Calculated properties

Task: estimate the r2SCAN result for ordered Ba0.5Ca0.5O (#62).
Answer: mean net atomic charge of Ba from Bader analysis 1.48 e, mean net atomic charge of Ca from Bader analysis 1.50 e and mean net atomic charge of O from Bader analysis -1.49 e

Q: What does r2SCAN give for MgCN2 (I-42d)?
A: The mean net atomic charge of Mg from Bader analysis is 1.74 e, the mean net atomic charge of C from Bader analysis is 1.80 e and the mean net atomic charge of N from Bader analysis is -1.77 e.

Q: What does r2SCAN+rVV10 give for Rb3CaCe3Se8 (#166)?
A: The mean net atomic charge of Rb from Bader analysis is 0.80 e, the mean net atomic charge of Ca from Bader analysis is 1.49 e, the mean net atomic charge of Ce from Bader analysis is 1.87 e and the mean net atomic charge of Se from Bader analysis is -1.19 e.

Q: What does r2SCAN give for MgPdAl2 (#63)?
A: The mean net atomic charge of Mg from Bader analysis is 1.59 e, the mean net atomic charge of Pd from Bader analysis is -3.51 e and the mean net atomic charge of Al from Bader analysis is 0.96 e.